DFT results

* trifluoroacetylacetone (enol) adsorbed on Si0.5Ge0.5(100)-(2×1), with one H on each dimer atom, coverage 0.82 per nm², intact: ωB97M-V//r²SCAN+rVV10 (remark: not checked against measurements; one random arrangement of the alloy; at best metastable, as a reacted form is lower in r2SCAN+rVV10) energy of adsorption, negative when adsorption is favorable -0.53 eV
* O-site Cl dopant in amorphous InGaZnO (In/Ga/Zn = 1/1/4), at an O site originally bonded to Ga at 1.84 Å, Zn at 1.99 Å, In at 2.18 Å, Zn at 2.25 Å: DD-PBE0 (remark: a learned potential made the glass; not checked against measurements; one site in one model) reaction energy for filling the oxygen vacancy with ½Cl$_{2}$ (charge state 0 → +1, Fermi level at the CBM, negative if favorable) -1.48 eV, reaction energy for filling the oxygen vacancy with ½Cl$_{2}$ (charge state +2 → +1, Fermi level at the CBM, negative if favorable) -2.65 eV